First-principles data

Task: estimate the r2SCAN+rVV10 with HSE06 band edges result for Mo replacing W (Mo$_{\mathrm{W}}$) in 2H-WSe$_{2}$ (remark: a further charge may be stable).
Answer: single stable charge state of the dopant 0.00 e

Q: What does DD-RSH-CAM give for O on Se's site in γ-InSe in R3m (on the 3a site with 3 In neighbours at a mean 2.65 Å)?
A: The single stable charge state of the dopant is 0.00 e.

Q: What does HSE give for Si on C's site in B4C in Cm (on the 2a site with 6 B neighbours at a mean 1.74 Å)?
A: The single stable charge state of the dopant is 0.00 e.

Q: What does DD-RSH-CAM give for Ga replacing B (Ga$_{\mathrm{B}}$) in cubic BP?
A: The single stable charge state of the dopant is 0.00 e.

Q: What does r2SCAN with HSE06 band edges give for Y replacing In (Y$_{\mathrm{In}}$) in bixbyite In$_{2}$O$_{3}$ (Wyckoff position 24d, coordinated by 6 O at an average distance of 2.19 Å) (remark: a further charge may be stable)?
A: The single stable charge state of the dopant is 0.00 e.

Task: estimate the DD-RSH-CAM result for B replacing Al (B$_{\mathrm{Al}}$) in CuAu-I AlGaAs$_{2}$ (ordered phase of the alloy).
Answer: single stable charge state of the dopant 0.00 e

Q: What does DD-RSH-CAM give for interstitial O in zinc-blende InAs in F-43m (remark: a further charge may be stable; a lower state may be missing; this method missed its lab check)?
A: The single stable charge state of the dopant is 0.00 e.

Task: estimate the r2SCAN with HSE06 band edges result for Sn replacing Ti (Sn$_{\mathrm{Ti}}$) in rutile TiO$_{2}$ in P4$_{2}$/mnm (remark: a further charge may be stable).
Answer: single stable charge state of the dopant 0.00 e